{"compound": "RbHg₂", "space_group": "Imma, orthorhombic", "method": "r2SCAN meta-GGA", "theoretical density [g/cm3]": 7.76, "energy above the convex hull of competing phases [meV atom⁻¹]": -17, "cohesive energy Ec [eV/atom]": 0.85, "D(EF) [per eV per atom]": 0.54, "measured": "density = 8.06 g/cm³ (KHg2 type)"}
{"compound": "Pb₂HgO₂I₂", "space_group": "C2/m, monoclinic", "method": "r2SCAN+rVV10", "theoretical density [g/cm3]": 8.34, "energy above the convex hull of competing phases [meV atom⁻¹]": -36, "cohesive energy Ec [eV/atom]": 3.13}
{"compound": "KHg₂ScTe₄", "space_group": "C2/m, monoclinic", "method": "r2SCAN meta-GGA", "theoretical density [g/cm3]": 5.99, "energy above the convex hull of competing phases [meV atom⁻¹]": 87, "cohesive energy Ec [eV/atom]": 2.62}
{"compound": "GeO₂", "space_group": "Pa3̄, cubic", "method": "r2SCAN meta-GGA", "theoretical density [g/cm3]": 6.72, "energy above the convex hull of competing phases [meV atom⁻¹]": 238, "cohesive energy Ec [eV/atom]": 4.77, "measured": "GeO2 (phase not stated): cohesive energy = 5.01 eV per atom (heats of formation); GeO2 (tetragonal, P42/mnm): density = 6.28 g/cm³ (single crystal)"}
{"compound": "K₂PbIn₂O₆", "space_group": "C2/m, monoclinic", "method": "r2SCAN meta-GGA", "theoretical density [g/cm3]": 5.74, "energy above the convex hull of competing phases [meV atom⁻¹]": -11, "cohesive energy Ec [eV/atom]": 4.02}
{"compound": "Pt₂H", "space_group": "Cm, monoclinic", "method": "r2SCAN+rVV10", "theoretical density [g/cm3]": 18.16, "energy above the convex hull of competing phases [meV atom⁻¹]": 59, "cohesive energy Ec [eV/atom]": 4.80, "D(EF) [per eV per atom]": 0.63}
{"compound": "Ta₂BS₂", "space_group": "P3̄m1, trigonal", "method": "DFT (PBE)", "theoretical density [g/cm3]": 7.88, "energy above the convex hull of competing phases [meV atom⁻¹]": 37, "cohesive energy Ec [eV/atom]": 6.68, "D(EF) [per eV per atom]": 0.30}
{"compound": "BaYAgS₃", "space_group": "C2/m, monoclinic", "method": "r2SCAN meta-GGA", "theoretical density [g/cm3]": 4.80, "energy above the convex hull of competing phases [meV atom⁻¹]": 12, "cohesive energy Ec [eV/atom]": 4.87}
{"compound": "AgHg₂InTe₄", "space_group": "I4̄2m, tetragonal", "method": "r2SCAN+rVV10", "theoretical density [g/cm3]": 6.91, "energy above the convex hull of competing phases [meV atom⁻¹]": 1, "cohesive energy Ec [eV/atom]": 2.41}
{"compound": "ZrIBr", "space_group": "P6̄m2, hexagonal", "method": "r2SCAN+rVV10", "theoretical density [g/cm3]": 5.92, "energy above the convex hull of competing phases [meV atom⁻¹]": 39, "cohesive energy Ec [eV/atom]": 4.21}
{"compound": "Au₃InSb₂", "space_group": "P6̄2m, hexagonal", "method": "r2SCAN+rVV10", "theoretical density [g/cm3]": 11.50, "energy above the convex hull of competing phases [meV atom⁻¹]": 34, "cohesive energy Ec [eV/atom]": 3.37, "D(EF) [per eV per atom]": 0.32}
{"compound": "Ca₂BrCl₃", "space_group": "P2₁, monoclinic", "method": "r2SCAN+rVV10", "theoretical density [g/cm3]": 2.82, "cohesive energy Ec [eV/atom]": 4.30}
{"compound": "KPtPb2Bi", "space_group": "Cmcm", "system": "no spin", "method": "r2SCAN meta-GGA", "theoretical density [g/cm3]": 9.13, "cohesive energy Ec [eV/atom]": 3.19, "D(EF) [per eV per atom]": 0.519}
{"compound": "Li₂NbN₂", "space_group": "P3̄m1, trigonal", "method": "r2SCAN meta-GGA", "theoretical density [g/cm3]": 4.82, "cohesive energy Ec [eV/atom]": 4.80, "D(EF) [per eV per atom]": 0.30}
{"compound": "Na₂GeTe₃", "space_group": "Cmc2₁, orthorhombic", "method": "r2SCAN+rVV10", "theoretical density [g/cm3]": 3.87, "energy above the convex hull of competing phases [meV atom⁻¹]": 94, "cohesive energy Ec [eV/atom]": 2.86}
{"compound": "NaMgBN₂", "space_group": "P4/nmm, tetragonal", "method": "r2SCAN meta-GGA", "theoretical density [g/cm3]": 1.91, "energy above the convex hull of competing phases [meV atom⁻¹]": 122, "cohesive energy Ec [eV/atom]": 4.52}
{"compound": "Li₂CuN", "space_group": "P6/mmm, hexagonal", "method": "r2SCAN meta-GGA", "theoretical density [g/cm3]": 3.54, "energy above the convex hull of competing phases [meV atom⁻¹]": 35, "cohesive energy Ec [eV/atom]": 3.29, "D(EF) [per eV per atom]": 0.04}
{"compound": "Ca₂Ga₂Sb", "space_group": "R3̄m, rhombohedral", "method": "r2SCAN meta-GGA", "theoretical density [g/cm3]": 4.39, "energy above the convex hull of competing phases [meV atom⁻¹]": 85, "cohesive energy Ec [eV/atom]": 3.23, "D(EF) [per eV per atom]": 0.35}
{"compound": "AlO(OH)", "space_group": "P6₃mc, hexagonal", "method": "r2SCAN+D4", "theoretical density [g/cm3]": 3.20, "energy above the convex hull of competing phases [meV atom⁻¹]": 26, "measured": "AlO(OH) (phase not stated): density = 3.03 g/cm³"}
{"compound": "Ba2Y3Si2O8F5", "space_group": "Pba2", "method": "r2SCAN meta-GGA", "theoretical density [g/cm3]": 4.77, "energy above the convex hull of competing phases [meV atom⁻¹]": 3, "cohesive energy Ec [eV/atom]": 6.47}
{"compound": "Sn2TeCl2", "space_group": "P-3m1", "method": "r2SCAN+rVV10", "theoretical density [g/cm3]": 4.84, "energy above the convex hull of competing phases [meV atom⁻¹]": 80, "cohesive energy Ec [eV/atom]": 3.18}
{"compound": "InSnO₃F", "space_group": "Amm2, orthorhombic", "method": "r2SCAN+rVV10", "theoretical density [g/cm3]": 6.50, "energy above the convex hull of competing phases [meV atom⁻¹]": 70, "cohesive energy Ec [eV/atom]": 4.68}
{"compound": "RbBF₄", "space_group": "I4₁/amd, tetragonal", "method": "r2SCAN+rVV10", "theoretical density [g/cm3]": 3.33, "energy above the convex hull of competing phases [meV atom⁻¹]": -302, "cohesive energy Ec [eV/atom]": 5.06}
{"compound": "rutile (TiO₂)", "method": "r2SCAN+rVV10", "theoretical density [g/cm3]": 4.28, "energy above the convex hull of competing phases [meV atom⁻¹]": 9, "cohesive energy Ec [eV/atom]": 6.91, "measured": "density = 4.24 g/cm³ (rutile), cohesive energy = 458 kcal/mol (rutile)"}